First-principles data

harmonic transition-state theory on rev-vdW-DF2 run on MoSi2(112) surface reaction MoCl4* → MoCl3* + Cl* (tetragonal structure, Si-terminated slab, 8.1 at./nm² of preadsorbed Cl), slab area 1.24 × 10⁻¹⁴ cm² per cell (remark: this method missed its lab check on clean surfaces' barriers; the surface itself rearranges; the layer has a lower arrangement that the search missed; may include a further rebuilding of the surface; no saddle, and the path may rise further; may be too fast, as any rise to the separated fragments isn't counted) finished: log10 k_fwd (s⁻¹) at 200 °C = -8.2, log10 k_fwd (s⁻¹) at 300 °C = -5.1, log10 k_fwd (s⁻¹) at 400 °C = -3.0
harmonic transition-state theory on optB88-vdW//rev-vdW-DF2 run on reaction SiOC(CH3)(CHC(CH3)(O))* → acac* + Si* on Co/Si-terminated CoSi2(110), acac: acetylacetonate (remark: the same calculation in rev-vdW-DF2 missed its lab check on barriers) finished: log10 k_fwd (s⁻¹) at 200 °C = 9.6, log10 k_fwd (s⁻¹) at 300 °C = 10.0, log10 k_fwd (s⁻¹) at 400 °C = 10.3, log10(k_rev/s⁻¹) at 300 °C, per site at unit coverages = 7.5
harmonic transition-state theory on optB88-vdW//rev-vdW-DF2 run on loss of one H atom from adsorbed CH3OH to the Ir(111) surface, leaving CH2OH* and H*, at a PF3 precoverage of 2.9 per nm², slab area 1.03 × 10⁻¹⁴ cm² per cell (remark: the same calculation in rev-vdW-DF2 missed its lab check on clean surfaces' barriers) finished: log10 k_fwd (s⁻¹) at 200 °C = 5.4, log10 k_fwd (s⁻¹) at 300 °C = 6.7, log10 k_fwd (s⁻¹) at 400 °C = 7.7, log10(k_rev/s⁻¹) at 300 °C, per site at unit coverages = 5.4
harmonic transition-state theory on RPBE//rev-vdW-DF2 run on CH3CH2I* → CH3CHI* + H* step on the (0001) facet of Ru precovered with 1.3 DMBD per nm², 1.59 nm² cell, dmbd: 2,3-dimethylbutadiene (remark: only an estimate, as no saddle converged; further bonds break past the saddle) finished: log10 k_fwd (s⁻¹) at 200 °C = -2.7, log10 k_fwd (s⁻¹) at 300 °C = 0.1, log10 k_fwd (s⁻¹) at 400 °C = 2.0